Computed values

Q: What does r2SCAN give for V2Ni3Si (R-3m, #166)?
A: The magnetic moment per atom is 0.00 μ_B/atom.

Q: What does r2SCAN give for FeCr5S8 (P2/m, #10)?
A: The magnetic moment per atom is 0.86 μ_B/atom.